Simulation summary

Formula, Space group, Functional, Remark, Result
CuPt-ordered InGaSb2, R3m, DFT-PBE, doubtful, Hill shear modulus 22.10 GPa; E_Hill 55.93 GPa; ν (Hill average) 0.265; calculated Vickers hardness (empirical relation) 3.337 GPa; isotropic aggregate V_P 3.599 km s⁻¹; v_t (polycrystal) 2.034 km s⁻¹
C3Si, "P-4m2, tetragonal", DFT-PBEsol, -, Hill shear modulus 264.1 GPa; E_Hill 607.3 GPa; stiffness matrix element C11 655.3 GPa; stiffness matrix element C12 25.37 GPa; stiffness matrix element C13 143.6 GPa